Simulation summary

Crystal	Symmetry	Case	Theory	Remark	Average displacement of first-nearest-neighbor atoms away from the defect site [Å]	Largest atomic shift in the host crystal [Å]
MoOCl3	P21/c	neutral chlorine monovacancy (site 2 of 3), 40-atom supercell	r²SCAN+rVV10	-	-0.263	2.741
ordered Ge0.7Si0.3	I-4m2	neutral silicon monovacancy (site 1 of 2), 50-atom supercell	r²SCAN	-	-0.144	0.154
NbY3O7	C2221	neutral yttrium monovacancy (7-fold site), 44-atom supercell	r²SCAN	-	0.221	0.506
Pt3Fe3V2	Pmmm	neutral platinum antisite on the vanadium site, 32-atom supercell	r²SCAN	doubtful	0.027	0.057
CoRhV6	Pm-3	neutral cobalt antisite on the vanadium site, 32-atom supercell	r²SCAN	-	-0.015	0.035
Zn2Ga3Al6	R-3m	neutral Ga vacancy (site 1 of 2), 44-atom cell	r²SCAN	-	-0.050	0.124
SnGe9Si2	Cm	neutral Ge vacancy (site 5 of 9), 36-atom cell	r²SCAN	-	-0.161	0.264
Hf2Zr3C2N3	Cm	neutral Zr-on-Hf antisite (next to 6 N), 30-atom cell	r²SCAN	-	0.040	0.045
In8AgCa2	P4/mmm	neutral calcium monovacancy, 33-atom supercell	r²SCAN	-	-0.115	0.206
Sc3O	P63/mcm	neutral Sc vacancy, 24-atom cell	r²SCAN	-	0.167	0.171
Cu2BaGeS3Se	P1	neutral sulfur monovacancy (site 3 of 3), 32-atom supercell	r²SCAN	-	0.289	1.060
HgZnSTe	P3m1	neutral Zn vacancy (site 1 of 3), 36-atom cell	r²SCAN	-	0.180	0.353
Al2GaPSb2	P1	neutral aluminum monovacancy (site 4 of 4), 24-atom supercell	r²SCAN	-	-0.120	0.250
ZrLa3O	Pm-3m	neutral zirconium monovacancy, 40-atom supercell	r²SCAN	-	0.033	0.036
Nb3ZrCN3	P3m1	neutral carbon monovacancy, 32-atom supercell	r²SCAN	-	0.029	0.076
InSb	-	neutral indium monovacancy, 32-atom supercell	r²SCAN	-	-0.393	0.393
PtRuW2	I4/mmm	neutral platinum antisite on the tungsten site, 32-atom supercell	r²SCAN	-	0.011	0.029
Fr5HF4	I4/m	neutral fluorine monovacancy, 30-atom supercell	HSE06	-	0.135	0.151
Zn2Pd9Ta	P4/mmm	neutral tantalum antisite on the zinc site, 48-atom supercell	r²SCAN	-	-0.013	0.049
Zn3Rh2Y	P6/mmm	neutral rhodium monovacancy, 36-atom supercell	r²SCAN	-	-0.018	0.045
TaVB3	Cmcm	neutral B-on-V antisite, 50-atom cell	r²SCAN	-	0.024	0.189
AlInCr4C2	P-6m2	neutral chromium monovacancy (site 2 of 2), 32-atom supercell	PBEsol	doubtful	-0.058	0.066
InNH5OF4	P-1	neutral hydrogen monovacancy (site 3 of 5), 24-atom supercell	r²SCAN	-	0.204	0.206
Sr3AlO	Pm-3m	neutral O vacancy, 40-atom cell	r²SCAN	-	0.134	0.134
Sc3InO2	Pmmn	neutral O vacancy, 24-atom cell	r²SCAN	-	-0.007	0.081
GaIn5P4Sb2	Cm	neutral antimony antisite on the indium site (site 3 of 5), 36-atom supercell	r²SCAN	-	0.136	0.204
Fe3Mn5	Cmmm	neutral iron monovacancy (next to 4 Fe and 8 Mn), 32-atom supercell	r²SCAN	doubtful: the cell may not be fully relaxed	-0.011	0.053
Sn2BiSb3Te8	Cm	neutral Sb vacancy (site 2 of 3), 42-atom cell	r²SCAN+rVV10	-	0.050	0.291
Ti5GeSi2	Ama2	neutral germanium monovacancy, 32-atom supercell	r²SCAN	-	-0.022	0.093
Ti2Ba2O5	P4/mmm	neutral titanium monovacancy, 36-atom supercell	r²SCAN	-	0.259	0.375
Al2Mg3GeO8	Cm	neutral oxygen monovacancy (site 6 of 8), 28-atom supercell	r²SCAN	-	0.013	0.128
VAu6Cu	Pmmm	neutral Au vacancy (site 2 of 4), 32-atom cell	r²SCAN	-	-0.062	0.119